InGaAl₂N₄ (space group Cm, No. 8), uniaxial strain ε = +1.2% along [010] by PBEsol => lowest optical phonon at the zone centre (negative if imaginary) 117.8 cm⁻¹, mean electronic relative permittivity 5.631, long-wavelength refractive index (mean over directions) 2.373
Li₂WO₄ (space group Fd-3m, No. 227) by SevenNet-l3i5 (machine-learned potential) => lowest optical phonon at the zone centre (negative if imaginary) 88.36 cm⁻¹